First-principles data

Calculations on Pt4GeS4Se (R3m) with N12 yield a formation energy of 0.1 eV per atom.